Calculated properties

r²SCAN gives MgPt2Al9 (I41/amd, tetragonal) a bulk modulus of 108 GPa.

r²SCAN predicts that Ca6Pd2N (P21/c, monoclinic) has a bulk modulus of 37 GPa.

r²SCAN gives Mg2FeRuAs2 (C2/m) a bulk modulus of 100 GPa.

r2SCAN+rVV10 predicts that InGaTeSe (P3m1, trigonal) has a bulk modulus of 26 GPa.